Simulation summary

diamond-cubic Ge, indium–hydrogen complex ($\mathrm{In_{Ge}}$–$\mathrm{H_{i}}$), experimental lattice parameters, charge state 0, Cs symmetry
functional: DFT-r2SCAN
remark: the cell may be too small
defect bond length d_H-Ge from a single-k-point calculation in the 64-site supercell: 1.567 angstrom
net μ$_{spin}$: 0 μ_B